Simulation summary

Gd2CdGe2 (space group P4/mbm), element: H; r²SCAN; mean binding energy of the H that fills it: 0.04 eV
LiMgCu (space group I4mm), element: H; r²SCAN; mean binding energy of the H that fills it: 0.45 eV
BaSrSi (space group Pnma), element: H; r²SCAN; mean binding energy of the H that fills it: 0.30 eV
CaNiAl2 (space group Cmcm), element: H; r²SCAN; mean binding energy of the H that fills it: 0.34 eV
Heusler Cu2TiIn (space group Fm-3m), element: H; r²SCAN; mean binding energy of the H that fills it: -0.21 eV
MgNi4In (space group F-43m), element: H; r²SCAN; mean binding energy of the H that fills it: 0.12 eV
SrPdAl2 (space group Cmcm), element: H; r²SCAN; mean binding energy of the H that fills it: 0.53 eV
orthorhombic distrontium silicide, element: H; r²SCAN; mean binding energy of the H that fills it: 0.19 eV